## rhombohedral Al3 Mg2 Rh1 (space group R-3m, No. 166)
PBEsol results
atomic volume: 16.6 Å³/atom

## Rh3Pd (space group I4/mmm)
PBEsol results
atomic volume: 13.7 Å³/atom

## monoclinic Pb5 Sr1 Te6 (space group C2/m, No. 12)
r2SCAN+rVV10 results
atomic volume: 34.8 Å³/atom

## monoclinic Bi4 Cd1 Sr4 Zn1 (space group Cm, No. 8)
r²SCAN results
atomic volume: 34.9 Å³/atom